We ran r²SCAN on the (101) surface of NdRh2P2 in P4/nmm (ending in P over Rh) and found that its outward shift δz of outer P atoms with respect to mid-slab is -0.30 Å.

When the (111) face of Heusler Ru2MnSi in Fm-3m (terminated by half a plane of Si, with Ru beneath) is calculated with r²SCAN, the outward shift δz of outer Si atoms with respect to mid-slab is -0.28 Å.

When the (001) face of monoclinic Ba2Ni2ClF7 in P2_1/m (Cl-terminated, with Ba beneath) is calculated with r²SCAN+U, the outward shift δz of outer Cl atoms with respect to mid-slab is -0.05 Å.

We ran r²SCAN on the (0001) face of hexagonal HoCuSi in P6_3/mmc (terminated by half a plane of Ho, with CuSi beneath) and found that its outward shift δz of outer Ho atoms with respect to mid-slab is -0.31 Å.

We ran r²SCAN on the (110) face of delta-Ti3Hg (terminated by half a plane of TiHg, with 2 Ti beneath) and found that its outward shift δz of outer Ti atoms with respect to mid-slab is -0.26 Å and its outward shift δz of outer Hg atoms with respect to mid-slab is -0.13 Å.

When the (101) face of tetragonal Cu2ZnGaTe4 in I-42m (terminated by half a plane of Zn, with Te beneath) is calculated with r²SCAN+rVV10, the outward shift δz of outer Zn atoms with respect to mid-slab is -1.95 Å.

When the (102) face of triclinic Sr2Sc2(B2O5)(BO3)2 in P-1 (O-terminated, with O and 2 O beneath) is calculated with r²SCAN, the outward shift δz of outer O atoms with respect to mid-slab is -0.20 Å.

We ran r²SCAN on the (010) face of monoclinic Ca5Zn4 in C2/m (Ca5Zn4-terminated, with Ca5Zn4 beneath) and found that its outward shift δz of outer Zn atoms with respect to mid-slab is -0.24 Å.